Formula & Space group & Case & Functional & Remark & Result \\
\hline
diamond cubic Si & Fd-3m & Ge on Si's site next to In on Si's site, net spin 1 μB at charge 0 and 0 μB at charge -1 & hybrid DFT (HSE06) & the carrier changes its orbital on the way; from an extrapolated curve; such barriers missed their lab check, and real ones can be far lower & classical barrier for electron capture at charge state 0 (configuration-coordinate diagram) 0.94 eV; nonradiative electron capture barrier in the Marcus approximation, charge state 0 before capture 1.44 eV; Eb,p (classical, CC diagram, q = -1 before capture) 0.01 eV; non-radiative hole-capture barrier by Marcus theory, starting from charge state -1 0.00 eV \\
amorphous In-Zn-O with In:Zn = 2:1 & - & O atom (bonded to 4 In; 2.60 Å from the defect) at interstitial H (charge +1; as a hydroxyl; nearest metals Zn at 2.3 Å, In at 2.6 Å, In at 2.7 Å, In at 2.7 Å and In at 2.8 Å) & DFT (r2SCAN) & such values missed their lab check; a learned potential made the glass; the structure isn't a minimum in HSE06 & nuclear quadrupole coupling constant C_Q of ¹⁷O 3.05 MHz; quadrupolar asymmetry parameter ηQ 0.80 \\
organosilicate glass (SiCOH) with CH2 as a quarter of its bridges (modelled as Si32C16O48H32) & - & reaction Si-O + H2S → Si-SH + H-O of one molecule with one Si-O bond, at the bond with the lowest transition state found & r2SCAN+rVV10 & barely checked against measurements; the glass is a bond-switching model; probably about 0.2 eV too low, to judge by coupled cluster on molecules & energy barrier relative to the most stable pre-reaction complex at the bond 1.59 eV \\
unmodified α-Al2O3(0001) surface & - & ligand transfer O* + BF3 → O-BF2* + F*, which hands F to a top Al atom (originally bonded to 3 O), 1.37 nm² cell & RPBE//r2SCAN+rVV10 & not checked against measurements & activation energy Ea, referenced to the adsorbed state -0.04 eV; transition state energy with respect to the separated reactants -0.87 eV; max_(i<j) (Ej − Ei) along the reaction path 0.00 eV \\
one Ru atom replacing an Si atom in the topmost plane of the C54-TiSi2(131) surface terminated by both Si and Ti & - & axes a < b < c & r2SCAN+rVV10 on rescaled rev-vdW-DF2 geometries & the same calculation in rev-vdW-DF2 missed its lab check on pure metals & ΔE_sub (Ru from Ru(s), Si to Si(s)) 1.07 eV; energy of the impurity at this site relative to the same kind of site 4.6 Å deep (negative means more stable here) -0.36 eV \\
single Zr atom on unsupported 1H-phase MoSe2 monolayer with one Mo atom removed & - & where it lands, in a periodic sheet of 80 atoms & HSE06+rVV10 on r2SCAN+rVV10 geometries & - & E_HOMO vs. vacuum level on the side with the atom -4.61 eV; LUMO energy relative to the vacuum level on the atom's side -4.03 eV \\
LiF(100) & - & ligand transfer F* + BBr3 → Br* + BFBr2, which hands Br to a top Li atom (originally bonded to 5 F), 1.18 nm² cell & HSE06-D3(BJ)//r2SCAN+rVV10 & not checked against measurements & energy of the most strongly bound state found relative to the separated reactants -1.63 eV; ΔEr from the lowest-energy bound state found to the separated products 1.09 eV \\
interstitial oxygen in amorphous gallium zinc oxide (Ga:Zn = 5:1) & - & at a site where it rests at charge 0 as a peroxide ion, with O bonded to Ga at 1.98 Å, Zn at 2.02 Å, and O bonded to Ga at 1.89 Å, Zn at 2.06 Å & hybrid DFT (HSE06) & a learned potential made the glass; not checked against measurements, and a related check on crystals missed; a single hole may be bound too weakly; one site in one model; includes a lasting rearrangement of the glass & transition level ε(0/-1) measured down from the CBM 1.15 eV; transition level ε(0/-1) measured from the VBM 2.25 eV \\
Al & Fm-3m & randomly distributed Ga_Al substitutional defects, 25.0 per 100 lattice sites & DFT-PBEsol & a cell changed shape, which a film might not allow & smallest nearest-neighbour separation between gallium atoms 2.81 angstrom; shortest Ga–Al distance 2.79 angstrom; smallest nearest-neighbour separation between aluminum atoms 2.78 angstrom \\
Zn_3/1T-SnS2 (monolayer) & - & lowest flat-lying form & r2SCAN+rVV10 & the flat form isn't level & closest Zn···Zn contact within the cluster 2.37 angstrom; min. distance to a surface sulfur atom 2.38 angstrom; net Bader charge of the cluster 1.20 e; total Hirshfeld spin moment of the cluster 0.0 Bohr magnetons; cluster/support interaction energy with the isolated cluster kept at its adsorbed geometry (positive for attraction) 2.61 eV \\
GaN & - & substitutional Li impurity at the Ga site complexed with a substitutional Si impurity at the Ga site, in its lowest form at each charge & hybrid DFT (HSE06) & not checked against measurements & lowest eigenvalue of the elastic dipole tensor in charge state 0 (positive for lattice expansion) -6.0 eV; median of the three elastic dipole tensor eigenvalues for the defect with charge 0 (positive when the crystal tends to expand) -3.0 eV; highest principal component of the elastic dipole tensor, P_max (charge state 0, positive for expansion of the host) -2.4 eV \\
Si(001)-(2×1):H & - & reaction Si(SiH3)4(g) + H* → Si(SiH3)3* + SiH4(g) (exchange with a surface group; the two bonds swap partners) at a surface Ge atom next to Ge, 2.36 nm² cell & RPBE//r2SCAN+rVV10 & not checked against measurements & net reaction energy including product desorption, from separated reactants to separated products 0.22 eV \\
MFM capacitor at V = 0 (film: Pca21 Hf0.5Zr0.5O2 (111), both electrodes: Ru (0001)) & - & 6 cation planes thick, ordered alloy, hcp Ru strained to fit the film, abrupt single-domain model, polarization counted from cubic fluorite, with Hf in place of all the outermost cations at its top interface, polarized toward the top interface & RPBE on r2SCAN+rVV10 geometries & not checked against measurements & change in electron barrier height at the top interface relative to the stoichiometric interface -0.11 eV \\
near-interfacial V_O in Si0.75Ge0.25(001)/SiO2/HfO2 (Si0.75Ge0.25 pseudomorphic to Si) & - & 1.3 Å into the amorphous SiO2 from interface 1, the upper (001) face of Si0.75Ge0.25 against SiO2, at a site bonded to 2 Si & DFT (r2SCAN) & one site in one model; one charge is only metastable; not converged with the cell's size; the same calculation in HSE06 missed its lab check & thermodynamic charge-state transition energy (+2/+1) from the valence band top of Si0.75Ge0.25 -0.09 eV; thermodynamic charge-state transition energy (+2/0) from the valence band top of Si0.75Ge0.25 -0.75 eV; thermodynamic charge-state transition energy (+1/0) from the valence band top of Si0.75Ge0.25 -1.42 eV \\
reaction RhCl(CO)2* → Rh(CO)2* + Cl* on Si-terminated MnP-type RhSi(011) (axes b < a < c) precovered with 7.6 CH3 per nm² & - & 1.58 nm² cell & RPBE//rev-vdW-DF2 & the barrier may be too high, as the path starts above the reactants' lowest state; the layer rearranges into a higher form than its reference, and a lower one may exist; the search may have missed a lower arrangement of the layer & apparent activation energy relative to the gas-phase reactant 1.19 eV; transition-state energy relative to that on the clean surface, both referenced to the gas phase 3.13 eV \\
perfect crystal of C11b MoSi2 & - & pulled normal to (112) at 0 K with the lateral lattice held and no shear, in its smallest cell, which allows no slip & DFT-PBEsol & not checked against measurements & highest normal stress reached in ideal tensile deformation 36.5 GPa \\
BN & F-43m & Pd at an interstitial site & DFT (r2SCAN) & may be far off, from a poor partition & net atomic charge of Pd from Bader analysis, defect charge state +3 0.02 e; net atomic charge of Pd from Bader analysis, defect charge state +2 -0.12 e; net atomic charge of Pd from Bader analysis, defect charge state 0 -0.03 e; net atomic charge of Pd from Bader analysis, defect charge state -2 -0.04 e \\
β-Si3N4(0001) slab terminated by 6.0 NH2 and 6.0 NH per square nanometer of surface & - & intact adsorbed (2,4-dimethylpentadienyl)(ethylcyclopentadienyl)ruthenium, coverage 0.67 per nm² & r2SCAN on r2SCAN+rVV10 geometries & - & adsorbate-induced VL shift vs. the surface before adsorption -0.23 eV \\
a-In–Ga–Zn–O with cation ratio In:Ga:Zn = 2:1:3 & - & Zn atom (neighbours O at 1.93, 1.96, 2.00 and 2.01 Å; nearest metal Zn at 2.77 Å; 2.16 Å from the defect) at an O vacancy (charge +2; the missing O was bonded to 2 Ga and 2 Zn; nearest metals Ga at 2.1 Å, Zn at 2.2 Å, Zn at 2.4 Å, Ga at 2.4 Å and Zn at 3.2 Å) & LAK ΔSCF on r2SCAN geometries & not checked against measurements; a learned potential made the glass; without the cell's charged background, about 0.2 eV higher per unit of positive charge & zinc 2p core-level binding energy minus its mean value in the film without defects 0.15 eV \\
CW2 & P-31m & Y diffusion via vacancies, on W's site, paired with a vacancy of W & DFT (r2SCAN) & not checked against measurements; activation energies built on it missed their lab check & Em along [001] 3.28 eV; upper bound on the 3D migration barrier 3.56 eV; highest saddle-point energy for solute jumps, relative to the most stable solute–vacancy pair 1.76 eV \\
amorphous InGaZnO4 with 6.9 OH per nm² & - & band of the bend of OH bonded to Ga and Hf (the higher in wavenumber of 2 such; one mode per cell) at the reacting site after the step O-H* + HfCl4 → O-HfCl3* + HCl, 1.2 nm² cell & DFT-PBEsol & such values missed their lab check in r2SCAN+rVV10; one small patch, and a learned potential made the glass; the product may have lower forms & harmonic vibrational wavenumber ν̃ 844 cm^-1 \\
product-side complex on the gas-phase ligand-exchange pathway from HfCl4 + GeH4 to HfHCl3 + GeH3Cl & - & singlet & ωB97X-D3(BJ) & - & r(Ge–Cl) for the bond made in the reaction 2.21 angstrom; MBO of the Ge–Cl bond that forms in the reaction 0.82 \\
amorphous Ga2O3 & - & Ga atom (bonded to 5 O; 3.03 Å from the defect) at interstitial H (charge +1; as a hydroxyl; nearest metals Ga at 2.4 Å, Ga at 2.5 Å, Ga at 2.8 Å, Ga at 3.0 Å and Ga at 3.1 Å) & DFT (r2SCAN) & such values missed their lab check; a learned potential made the glass; includes a lasting rearrangement of the glass & ⁷¹Ga quadrupole coupling C_Q (eQV_zz/h) -18.5 MHz; quadrupolar asymmetry parameter ηQ 0.14 \\
zinc-blende InP & F-43m & vacancy of In next to interstitial H, charge -1, spin 1/2, about Cs symmetry, nucleus: P with 4 In at 2.56 to 2.57 Å, 4.06 Å from the atom with the most spin, mean of 2 alike & r2SCAN on HSE06 geometries & - & net spin within the atom's Voronoi cell 0.046 electrons \\